bismuth niobate (P-1, no. 2), Ru atom occupying a Nb lattice site (site 1 of 2), on 1 of 4 sublattice sites / rev-vdW-DF2 / net spin magnetic moment per cell 3.001 μ_B / maximum local spin moment 1.755 μ_B
CdCsKSn (Amm2, no. 38), neutral K-site vacancy, 32-atom host supercell / LDA (remark: doubtful: the moment doesn't fit the electron count, so bands are partly filled on this k-mesh) / net spin magnetic moment per cell 0.728 μ_B / maximum local spin moment 0.145 μ_B